Computed values

- K2NiF4-type Ca2GeO4 (space group I4/mmm), N on O's site: r²SCAN, against HSE06's band edges EC − ED 3.55 eV, acceptor transition level relative to the valence band maximum 2.02 eV, deepest defect level measured from the nearest band edge 2.02 eV
- Sr2Zr7O16 (space group R-3, #148), F in an interstitial position (F_{i}): r²SCAN, against HSE06's band edges EC − ED 3.92 eV, acceptor transition level relative to the valence band maximum 1.75 eV, deepest defect level measured from the nearest band edge 1.75 eV
- Hg2ZnSe3 (space group Cc, #9), F in an interstitial position (F_{i}): r²SCAN+rVV10, against HSE06's band edges EC − ED 0.24 eV, acceptor transition level relative to the valence band maximum 0.33 eV, deepest defect level measured from the nearest band edge 0.24 eV
- SiSeS (space group P21/c, #14), Al in an interstitial position (Al_{i}): r²SCAN+rVV10, against HSE06's band edges EC − ED 1.66 eV, acceptor transition level relative to the valence band maximum 2.04 eV, deepest defect level measured from the nearest band edge 1.66 eV
- Ge4Se9 (space group Pca21, #29), Ta-on-Se substitution (Ta_{Se}): r²SCAN+rVV10, against HSE06's band edges EC − ED 1.42 eV, acceptor transition level relative to the valence band maximum 0.85 eV, deepest defect level measured from the nearest band edge 0.85 eV, defect-related photoluminescence (PL) peak energy 0.80 eV, classical capture barrier 0.22 eV
- beta-Al2TiO5 (space group Cmcm, #63), Rh-on-Ti substitution (Rh_{Ti}): r²SCAN, against HSE06's band edges EC − ED 3.30 eV, acceptor transition level relative to the valence band maximum 2.84 eV, deepest defect level measured from the nearest band edge 1.91 eV
- BaMgO2 (space group P3121, #152), Mn in an interstitial position (Mn_{i}): r²SCAN, against HSE06's band edges EC − ED 0.69 eV, deepest defect level measured from the nearest band edge 1.68 eV
- Mg2CdZn2Te5 (space group I-4m2), Tl on Mg's site: r²SCAN+rVV10, against HSE06's band edges EC − ED 1.11 eV, acceptor transition level relative to the valence band maximum 1.47 eV, deepest defect level measured from the nearest band edge 1.11 eV
- La3BiO6 (space group R-3, #148), Fe in an interstitial position (Fe_{i}): r²SCAN, against HSE06's band edges EC − ED 1.58 eV, acceptor transition level relative to the valence band maximum 2.30 eV, deepest defect level measured from the nearest band edge 1.58 eV
- Ga4SiO8 (space group C2/m, #12), Ti-on-Si substitution (Ti_{Si}): r²SCAN, against HSE06's band edges EC − ED 3.83 eV, acceptor transition level relative to the valence band maximum 3.98 eV, deepest defect level measured from the nearest band edge 0.77 eV
- polar orthorhombic ZrO2, Au-on-Zr substitution (Au_{Zr}): r²SCAN, against HSE06's band edges EC − ED 4.09 eV, acceptor transition level relative to the valence band maximum 1.59 eV, deepest defect level measured from the nearest band edge 2.51 eV
- Lu3ScS6 (space group R3, #146), Ca-on-Lu substitution (Ca_{Lu}): r²SCAN, against HSE06's band edges EC − ED 2.83 eV, acceptor transition level relative to the valence band maximum 0.37 eV, deepest defect level measured from the nearest band edge 0.37 eV
- MgV2O6 (space group C2/m, #12), Si-on-vanadium substitution (Si_{V}): r²SCAN, against HSE06's band edges EC − ED 3.05 eV, deepest defect level measured from the nearest band edge 1.83 eV, acceptor transition level relative to the valence band maximum 1.83 eV, classical capture barrier 0.33 eV, acceptor PL peak energy 1.24 eV
- Sr3MoO6 (space group R-3, #148), Mn-on-Mo substitution (Mn_{Mo}): r²SCAN, against HSE06's band edges EC − ED 3.03 eV, acceptor transition level relative to the valence band maximum 1.36 eV, deepest defect level measured from the nearest band edge 1.84 eV
- BaSiO3 (space group R-3m, #166), N-on-O substitution (N_{O}): r²SCAN, against HSE06's band edges EC − ED 4.20 eV, depth of the deepest nitrogen defect level 1.77 eV, acceptor transition level relative to the valence band maximum 1.77 eV
- ZnSn2O5 (space group Cmcm), Rh on Sn's site: r²SCAN, against HSE06's band edges EC − ED 1.65 eV, acceptor transition level relative to the valence band maximum 2.15 eV, deepest defect level measured from the nearest band edge 1.09 eV